DFT results

DFT (PBE) gives the Ba2Pt2Cd(011) surface in Immm, No. 71 a surface energy per unit area of 0.4 J/m². r2SCAN+rVV10 predicts that the (110) surface of Zr2WTc in Fm-3m has a surface energy per unit area of 2.5 J/m². r2SCAN+rVV10 predicts that the (210) surface of NaY2Ru in Fm-3m has a surface energy per unit area of 0.7 J/m². DFT (r2SCAN) gives the ThRhC2(211) surface in Amm2, No. 38 a surface energy per unit area of 1.6 J/m². r2SCAN+rVV10 gives the Ce2ReN3(103) surface in Immm, No. 71 (remark: perhaps lowered by a distortion) a surface energy per unit area of 1.9 J/m². DFT (PBE) gives the KTh4Si5(010) surface in Cmcm, No. 63 a surface energy per unit area of 0.1 J/m². DFT (r2SCAN) predicts that the Li3Pd2H3(001) surface in I4/mmm, No. 139 has a surface energy per unit area of 0.3 J/m². r2SCAN+rVV10 predicts that the La2Th5Si12(0001) surface in P6/mmm, No. 191 has a surface energy per unit area of 0.6 J/m². r2SCAN+rVV10 predicts that the Ta2HgC(0001) surface in P6_3/mmc, No. 194 has a surface energy per unit area of 2.0 J/m². DFT (r2SCAN) predicts that the (111) surface of CaLaNi4 in F-43m (another cut, no spin) has a surface energy per unit area of 1.2 J/m². r2SCAN+rVV10 gives the hexagonal antiperovskite Ba3SbN(10-11) surface (remark: may be polar) a surface energy per unit area of 0.7 J/m². r2SCAN+rVV10 gives the LuZrTe(101) surface in P4/nmm, No. 129 a surface energy per unit area of 1.3 J/m². r2SCAN+rVV10 gives the BaZnBiSb(103) surface in I4/mmm, No. 139 a surface energy per unit area of 0.6 J/m². r2SCAN+rVV10 gives the BaThO3(010) surface in Pnma, No. 62 a surface energy per unit area of 1.1 J/m². DFT (r2SCAN) predicts that the Li2Ac3Rh7(0001) surface in R-3m, No. 166 (a different cut) has a surface energy per unit area of 1.1 J/m². DFT (r2SCAN) gives the double perovskite Nd2ZnTiO6(010) surface a surface energy per unit area of 1.3 J/m². DFT (r2SCAN) predicts that the CsPt2Au(0001) surface in P6_3/mmc, No. 194 (a different cut) has a surface energy per unit area of 0.7 J/m². DFT (r2SCAN) predicts that the La2AuSi(001) surface in Amm2, No. 38 has a surface energy per unit area of 0.7 J/m². r2SCAN+rVV10 predicts that the cubic WC(100) surface has a surface energy per unit area of 1.3 J/m². Measurements on WC (P-6m2) find a mean surface energy of 2.8 J/m². DFT (r2SCAN) predicts that the La2ThGe2(100) surface in P4/mbm, No. 127 (a different cut) has a surface energy per unit area of 1.1 J/m². DFT (r2SCAN) gives the (001) surface of BaNiGa2 in Cmcm (no spin) a surface energy per unit area of 0.9 J/m². r2SCAN+rVV10 predicts that the Rb2Cd2O3(100) surface in P2_1/c, No. 14 has a surface energy per unit area of 0.6 J/m². DFT (r2SCAN) gives the CsIr2Ge2(001) surface in I4/mmm, No. 139 (a different cut) a surface energy per unit area of 0.5 J/m². r2SCAN+rVV10 predicts that the KNiSn3(103) surface in I4mm, No. 107 (spin-unpolarized) has a surface energy per unit area of 0.7 J/m². r2SCAN+rVV10 gives the MAB phase Mo2AlB2(010) surface a surface energy per unit area of 2.7 J/m². r2SCAN+rVV10 gives the (110) surface of Pd3Ga4Sn3 in Im-3m (another cut) a surface energy per unit area of 0.8 J/m². DFT (r2SCAN) gives the cubic antiperovskite Ca3GeO(100) surface (remark: may be polar) a surface energy per unit area of 1.1 J/m². DFT (r2SCAN) gives the La3CuSnS7(0001) surface in P6_3, No. 173 (remark: may be polar) a surface energy per unit area of 0.8 J/m². DFT (PBE) gives the B2 LaMg(211) surface a surface energy per unit area of 0.9 J/m². r2SCAN+rVV10 predicts that the La4Sn(100) surface in I4/m, No. 87 has a surface energy per unit area of 0.9 J/m². DFT (r2SCAN) predicts that the NiAs-type PtPb(21-30) surface has a surface energy per unit area of 0.8 J/m². DFT (r2SCAN) predicts that the (100) surface of Re5Si3 in I4/mcm has a surface energy per unit area of 2.1 J/m².